DFT results

Br4 I2 Rb2 Se1 (space group C2/m, #12)
functional: SCAN
theoretical lowest direct bandgap: 1.706 eV

Ge1 I1 Na1 O6 (space group P312, #149), (0001)-plane biaxial strain: -2%
functional: DFT-PBEsol
strain-induced change in total energy: 10.07 meV/atom
average in-plane normal stress (+ tensile, − compressive): -6.476 GPa

Hf1 N2 V1 Zr1 (space group R3m, #160)
functional: DFT-PBEsol
theoretical energy gap: 0.0 eV

Cd1 F6 In2 Mn1 (space group Fm-3m, #225)
functional: DFT-PBEsol
remark: not the ground state; without LO-TO splitting
top zone-centre optical mode: 442 cm⁻¹